Computed values

NiRu [P4/mmm], fixed NiFe cell
functional: DFT (PBEsol)
density of states within about 0.2 eV of the Fermi level: 1.107 states/eV per atom
mean Fermi velocity: 4.390 10⁵ m/s
largest spin moment on one atom: 0.000 μB

Cu6Ir3Pt [P-6m2]
functional: AM05
density of states within about 0.2 eV of the Fermi level: 0.940 states/eV per atom

Ag3Cu3Sn2 [Pmm2], +0.75% biaxial strain in the (100) plane
functional: DFT (PBEsol)
density of states within about 0.2 eV of the Fermi level: 0.275 states/eV per atom
mean in-plane stress, positive in tension: 1.050 GPa

cubic Laves phase LuAl2 [Fd-3m]
functional: DFT-LDA
density of states within about 0.2 eV of the Fermi level: 0.599 states/eV per atom

ordered Hf1.5Ti1.5N2 [R32]
functional: DFT-LDA
density of states within about 0.2 eV of the Fermi level: 0.421 states/eV per atom

NiCu7 [Cmmm]
functional: DFT (PBE)
density of states within about 0.2 eV of the Fermi level: 0.381 states/eV per atom

ordered AlAs0.5Sb0.5 [P4/mmm], fixed Al2PSb cell
functional: WC
density of states within about 0.2 eV of the Fermi level: 0.493 states/eV per atom
mean Fermi velocity: 6.464 10⁵ m/s

HfNbTi2Si4 [Pmm2]
functional: DFT (PBE)
density of states within about 0.2 eV of the Fermi level: 0.587 states/eV per atom